## an extra Ir atom in amorphous SiO2 with one OH group to six Si, mean over cells' lowest sites
r2SCAN results
remark: not checked against measurements; the glass is a bond-switching model; inside a band
triple donor level (+3/+2) above Ev: -0.47 eV

## Al8SbAs7 (F-43m, #216), interstitial B (B(i)), atomically ordered alloy
r2SCAN with HSE06 band edges results
remark: a lower state may be missing; a charge may not be stable
donor level (+1/0) above Ev: 1.28 eV
donor level (+1/0) below Ec: 0.38 eV
acceptor level (0/-1) above Ev: 1.29 eV
acceptor level (0/-1) below Ec: 0.36 eV